Computed values

At the r²SCAN level, a neutral V_Br center (next to 3 Fr and 3 Rb) in Br3FrRb2 (space group P-3m1) (relative to the pure elements, supercell of 24 atoms) shows a formation energy of 4.35 eV.
According to r²SCAN, thallium(I) nitrite (space group P3121) has a B_0 of 27 GPa.